| compound | functional | calculated smallest direct gap [eV] |
|---|---|---|
| C40 MoSi2 | GW (G0W0@HSE06) | 0.890 |